According to r2SCAN with HSE06's shift, a-Al0.7Si0.22Sr0.08O1.57 (remark: a learned potential made the glass) has a calculated Tauc band gap of 5.805 eV and a n (λ = 633 nm) of 1.623.
At the r2SCAN with HSE06's shift level, a-Ge25Se9Te66 (remark: a learned potential made the glass; this method failed a lab check: Tauc gap, between like materials) shows a calculated Tauc band gap of 0.693 eV.
According to r2SCAN+rVV10, a-La0.43Ga0.37Nb0.2O1.7 (remark: a learned potential made the glass) has a Born effective charge averaged over Ga atoms of 2.93 e, a Born effective charge averaged over La atoms of 4.18 e, a Born effective charge averaged over Nb atoms of 5.36 e and a Born effective charge averaged over O atoms of -2.32 e.
At the r2SCAN meta-GGA level, amorphous Hf53Zr47 oxide (remark: a learned potential made the glass) shows a static relative permittivity εr of 21.931.